Calculated properties

Compound, Space group, Theory, Remark, Net magnetic moment [μB/atom]
CaGe4O9, P321, r2SCAN, -, 0.00
La₂Ni₉Al intermetallic, Cmmm, r2SCAN, -, 0.13
CaPd₂Ag intermetallic, I4/mmm, r2SCAN, -, 0.00
LaAgAl2, Cmcm, r2SCAN, -, 0.00
B₃₁N₃₂Sb, Imm2, HSE06+D3, the magnetic order is undecided, 0.03
BiNiO4, I41md, r2SCAN, -, 0.17
hexagonal FeInO₃, -, r2SCAN+rVV10, -, 0.00
bismuth gallium telluride (Bi₂Ga₂Te₅), P3̄m1, rev-vdW-DF2, -, 0.00
Cu2Al2SeS3, C2, r2SCAN, -, 0.00
Ba₃Pt intermetallic, R3̄, r2SCAN, -, 0.00
Al12Si, Im-3, r2SCAN, -, 0.00
cesium palladium bromide (Cs₃PdBr₅), P4/mbm, r2SCAN+rVV10, -, 0.00
LiAu₃Ga intermetallic, P2₁3, r2SCAN, -, 0.00
AsCa₂P₃Si₂, C2, HSE06, -, 0.00
strontium silver oxide (Sr₂AgO₃), Immm, r2SCANh, -, 0.00
cerium ruthenium iridium boride (Ce₂Ru₃Ir₃B₄), P6/mmm, r2SCAN, -, 0.11
AlCuO₈S₂, C2/m, r2SCANh, -, 0.00
Ag₁₆Ge₇O₂₄P, P1, HSE06, -, 0.00
Mg8AuBe7Si16P32, I-4, r2SCAN, the magnetic order is undecided, 0.01
Cs3Au3Bi2, R-3m, r2SCAN+rVV10, -, 0.00
Mn10Ge3Si3, Amm2, r2SCAN, -, 1.82
Ba₇Br₂O₁₅Ru₄, R3̄m, r2SCAN, the magnetic order is undecided, 0.07
hafnium telluride (HfTe), P4/nmm, r2SCAN, -, 0.00
Mn(IO3)2, P21, HSE06, -, 0.00
Bi4O4Se3, Amm2, r2SCAN+rVV10, -, 0.00
As₂Cs₂Si, Ibam, r2SCAN+rVV10, -, 0.00
strontium manganese oxide (SrMn₄O₈), C2/m, r2SCAN, -, 0.00
barium metavanadate (BaV₂O₆), C222, HSEsol, -, 0.00
Pd3Au2, C2/m, r2SCAN, the magnetic order is undecided, 0.07
half-Heusler PdSbY, -, r2SCAN+rVV10, -, 0.00
lanthanum ruthenium germanide (LaRuGe₃), I4mm, r2SCAN, -, 0.00
Li2MgIr, P-43m, r2SCAN, -, 0.00